Calculated properties

beta-zirconium monosilicide, +2.25% uniaxial strain along [100] / SCAN / D(E) averaged from about 0.2 eV below to about 0.2 eV above EF: 0.259 states/eV per atom / average Fermi velocity: 4.844 10⁵ m/s
V₃GeSi₅ (I4mm, #107), on the lattice of W3GeSi5 / MVS / D(E) averaged from about 0.2 eV below to about 0.2 eV above EF: 0.390 states/eV per atom